First-principles data

Calculations on an O atom (bonded to 2 In and 1 Ga; 3.62 Å from the defect) at interstitial H (charge -1; as a hydroxyl; nearest metals Zn at 2.3 Å, Zn at 2.4 Å, Ga at 2.5 Å, Ga at 2.6 Å and Zn at 2.7 Å) in amorphous In-Ga-Zn oxide (In:Ga:Zn = 2:3:1) with DFT (r2SCAN) (remark: such values missed their lab check; a learned potential made the glass; metals trap two of the electrons, and in HSE06 such forms are almost never as stable as charge +1) yield a C_Q (e²qQ/h) of ¹⁷O of 5.42 MHz and a quadrupolar asymmetry parameter ηQ of 0.26.
With LAK on r²SCAN geometries, we obtain for an O atom (bonded to 3 Ga; 3.07 Å from the defect) at an O vacancy (charge 0; the missing O was bonded to 1 Ga and 3 Zn; nearest metals Zn at 1.6 Å, Ga at 1.6 Å, Zn at 1.8 Å, Ga at 3.0 Å and Zn at 3.0 Å) in amorphous gallium zinc oxide with an atomic Ga:Zn ratio of 1:1 (remark: such values missed their lab check; a learned potential made the glass) a C_Q (e²qQ/h) of ¹⁷O of 5.42 MHz.
Calculations on an O atom (bonded to 2 In, 1 Ga and 1 Zn; 3.40 Å from the defect) at an O vacancy with one H 2.4 Å away (charge -1; as H on metal; the missing O was bonded to 1 In, 1 Ga and 2 Zn; the metals nearest to the vacant site are In at 1.7 Å, In at 1.9 Å, Ga at 2.5 Å, In at 2.5 Å and In at 3.4 Å) in amorphous indium gallium zinc oxide with an atomic ratio of In:Ga:Zn = 3:2:1 with LAK on r²SCAN geometries (remark: such values missed their lab check; a learned potential made the glass; it may ionize in a larger cell; metals trap two of the electrons, and in HSE06 such forms are almost never as stable as charge +1) yield a C_Q (e²qQ/h) of ¹⁷O of 2.08 MHz.
With LAK on r²SCAN geometries, we obtain for an O atom (bonded to 1 In and 2 Zn; 3.35 Å from the defect) at an O vacancy (charge 0; the missing O was bonded to 3 In; nearest metals In at 1.9 Å, In at 2.0 Å, In at 2.6 Å, Ga at 2.7 Å and Ga at 3.2 Å) in amorphous indium gallium zinc oxide with an atomic ratio of In:Ga:Zn = 2:1:3 (remark: such values missed their lab check; a learned potential made the glass) a C_Q (e²qQ/h) of ¹⁷O of 3.64 MHz.